DFT results

r2SCAN meta-GGA run on Sn3Rh4Sc in I4/mmm, tetragonal finished: mean Bader charge (Sc) = 1.59 e, mean Bader charge (Rh) = -0.81 e, mean Bader charge (Sn) = 0.55 e